Calculated properties

compound; system; functional; remark; solute segregation energy to the energetically preferred site from a substitutional site in bulk NiSi2 (negative if bound) [eV]
Mn on a Ni site at the Σ5 (310)[001] symmetric tilt grain boundary of CaF2-type NiSi2; area per solute atom of 0.92 nm²; RPBE; not checked against measurements; 0.35
As on the Si site at the Si-terminated NiSi2(111)/Si-terminated 3C-SiC(111) coincidence interface; 1.13 nm² of interface per solute atom, surface cell ratio 9:13, relative rotation 13.9°, residual SiC strain 2.9% / 2.9%; RPBE; "not checked against measurements; an idealized interface, with no sites tried inside the SiC"; -0.49
Cl substituting for Ni at the coincidence interface of Si-terminated NiSi2(111) with O-terminated α-quartz SiO2(0001); one solute atom per 0.88 nm², matched at 7:4 surface cells, rotated by 19.1°, SiO2 strained by 2.4% and 2.4%; GGA-PBEsol; "not checked against measurements; an idealized interface, with no sites tried inside the SiO2; the partner has distorted; the solute relaxes over 1 Å off that site"; -5.18
P on the Ni sublattice at the coincidence-matched interface of Si-terminated NiSi2(111) and Ti-terminated TiN(111); 0.88 nm² of interface per solute atom, surface cell ratio 7:12, relative rotation 10.9°, residual TiN strain -2.8% / -2.8%; r²SCAN; "not checked against measurements; an idealized interface, with no sites tried inside the TiN"; -1.73